Calculations on CaB2Te4 [Cccm] with PBEsol (remark: without LO-TO splitting) yield a highest phonon wavenumber at q = 0 (without LO–TO splitting) of 637 cm^-1. With PET-OMat-S (machine-learned potential), we obtain for Pd<sub>8</sub>Te [I4/mmm] (+1% strain applied along the [001] axis) (remark: without LO-TO splitting) a highest phonon wavenumber at q = 0 (without LO–TO splitting) of 179 cm^-1. With PET-OMat-S (machine-learned potential), we obtain for LaCuSi [P63/mmc] (-4.5% uniaxial strain along [11-20], other dimensions held) (remark: without LO-TO splitting) a highest phonon wavenumber at q = 0 (without LO–TO splitting) of 314 cm^-1. Calculations on Ru5Ni [P-6m2] with r2SCAN (remark: without LO-TO splitting) yield a highest phonon wavenumber at q = 0 (without LO–TO splitting) of 267 cm^-1. Calculations on L10 FePt [P4/mmm] (at 3 GPa) with LDA (remark: without LO-TO splitting) yield a highest phonon wavenumber at q = 0 (without LO–TO splitting) of 247 cm^-1. With PET-OMat-S (machine-learned potential), we obtain for Pb6SSe5 [C2/m] (+1% biaxial strain in the (100) plane, other dimensions held) (remark: without LO-TO splitting) a highest phonon wavenumber at q = 0 (without LO–TO splitting) of 154 cm^-1. With rVV10, we obtain for PtNO<sub>2</sub>F<sub>6</sub> [Cmmm] (pressure: 3 GPa) (remark: without LO-TO splitting) a highest phonon wavenumber at q = 0 (without LO–TO splitting) of 2318 cm^-1. With PET-OMAD-S (machine-learned potential), we obtain for Zn<sub>2</sub>InPN<sub>4</sub> [I-4] (remark: without LO-TO splitting) a highest phonon wavenumber at q = 0 (without LO–TO splitting) of 836 cm^-1. Calculations on Fe<sub>5</sub>Al<sub>3</sub> [Im-3m] with PBEsol (remark: without LO-TO splitting) yield a highest phonon wavenumber at q = 0 (without LO–TO splitting) of 429 cm^-1. Calculations on KTaO3 [Pm-3m] with HSEsol (remark: without LO-TO splitting) yield a highest phonon wavenumber at q = 0 (without LO–TO splitting) of 548 cm^-1. Measurements on it find a highest zone-centre phonon of 838 cm⁻¹ (cubic perovskite, 232 K, infrared reflectance). With MACE-MPA-0 (machine-learned potential), we obtain for Na<sub>2</sub>GeTeO<sub>6</sub> [R-3] (remark: without LO-TO splitting) a highest phonon wavenumber at q = 0 (without LO–TO splitting) of 719 cm^-1. With Stillinger-Weber (force field), we obtain for CdHg5Te6 [P3m1] (-0.8% uniaxial strain along [0001]) (remark: without LO-TO splitting) a highest phonon wavenumber at q = 0 (without LO–TO splitting) of 199 cm^-1. Calculations on KPd<sub>2</sub>H [Fd-3m] with PBEsol (remark: without LO-TO splitting) yield a highest phonon wavenumber at q = 0 (without LO–TO splitting) of 1252 cm^-1. Calculations on Ag<sub>2</sub>CdGeS<sub>3</sub>Se [Cm] with r2SCAN (remark: without LO-TO splitting) yield a highest phonon wavenumber at q = 0 (without LO–TO splitting) of 366 cm^-1. Calculations on Ti<sub>6</sub>O [P-31m] (+2.4% strain applied along the [0001] axis) with HSE06 (remark: without LO-TO splitting) yield a highest phonon wavenumber at q = 0 (without LO–TO splitting) of 494 cm^-1. Calculations on CoCuPd8 [Cmmm] (at 6 GPa) with PBEsol (remark: without LO-TO splitting) yield a highest phonon wavenumber at q = 0 (without LO–TO splitting) of 254 cm^-1. Calculations on NbNi2Al [P63/mmc] with PBEsol (remark: without LO-TO splitting) yield a highest phonon wavenumber at q = 0 (without LO–TO splitting) of 389 cm^-1. With PBEsol, we obtain for CdSc<sub>2</sub>ZrO [P4/mmm] (remark: without LO-TO splitting) a highest phonon wavenumber at q = 0 (without LO–TO splitting) of 502 cm^-1. With r2SCAN, we obtain for orthorhombic Ag2GeS2Te2Zn [Fmm2] (remark: without LO-TO splitting) a highest phonon wavenumber at q = 0 (without LO–TO splitting) of 311 cm^-1. Calculations on Ge<sub>2</sub>BiInTe<sub>5</sub> [Cm] with PET-OMat-S (machine-learned potential) (remark: without LO-TO splitting) yield a highest phonon wavenumber at q = 0 (without LO–TO splitting) of 170 cm^-1. Calculations on RuPt [P4/mmm] (+3.6% shear, axes [100] and [001]) with vdW-DF3-opt2 (remark: without LO-TO splitting) yield a highest phonon wavenumber at q = 0 (without LO–TO splitting) of 217 cm^-1. Calculations on Lu3AlC2F4 [Cm] with PBEsol (remark: without LO-TO splitting) yield a highest phonon wavenumber at q = 0 (without LO–TO splitting) of 668 cm^-1. Calculations on ordered PtI<sub>0.5</sub>Br<sub>1.5</sub> [P1] ((001)-plane biaxial strain: -3%, cell clamped out of plane) with r2SCAN (remark: without LO-TO splitting) yield a highest phonon wavenumber at q = 0 (without LO–TO splitting) of 240 cm^-1. With r2SCAN, we obtain for Ti<sub>2</sub>Pd<sub>2</sub>GeSi [R3m] (biaxial ε<sub>∥</sub> = +1.2%, (0001) plane) (remark: without LO-TO splitting) a highest phonon wavenumber at q = 0 (without LO–TO splitting) of 318 cm^-1. Calculations on trigonal Ag3CeBi2 [P-3m1] with PET-OMat-S (machine-learned potential) (remark: without LO-TO splitting) yield a highest phonon wavenumber at q = 0 (without LO–TO splitting) of 115 cm^-1. Calculations on Sr<sub>2</sub>CuZnO<sub>4</sub> [P4/mmm] (biaxial ε<sub>∥</sub> = +2%, (001) plane) with r2SCAN (remark: without LO-TO splitting) yield a highest phonon wavenumber at q = 0 (without LO–TO splitting) of 764 cm^-1. With PBEsol, we obtain for BaLa2SnO6 [R3] (+3% uniaxial strain along [0001]) (remark: without LO-TO splitting) a highest phonon wavenumber at q = 0 (without LO–TO splitting) of 553 cm^-1. Calculations on La<sub>2</sub>AuCuGe<sub>2</sub> [P-6m2] with HSE06 (remark: without LO-TO splitting) yield a highest phonon wavenumber at q = 0 (without LO–TO splitting) of 203 cm^-1. With r2SCAN, we obtain for Ba2SrPbPt2O6 [Cm] (+1.6% biaxial strain in the (010) plane, other dimensions held) (remark: without LO-TO splitting) a highest phonon wavenumber at q = 0 (without LO–TO splitting) of 574 cm^-1. With LDA, we obtain for TaFeIrZn [F-43m] (remark: without LO-TO splitting) a highest phonon wavenumber at q = 0 (without LO–TO splitting) of 238 cm^-1. Calculations on ScBiSb<sub>2</sub>Se<sub>2</sub>Te<sub>4</sub> [Pm] with PET-MAD-S 1.6+D3(BJ) (machine-learned potential) (remark: without LO-TO splitting) yield a highest phonon wavenumber at q = 0 (without LO–TO splitting) of 226 cm^-1. Calculations on Ta8Ni3C [P422] (on the lattice of Ta8Si3C) with MACE-MPA-0 (machine-learned potential) (remark: without LO-TO splitting) yield a highest phonon wavenumber at q = 0 (without LO–TO splitting) of 288 cm^-1.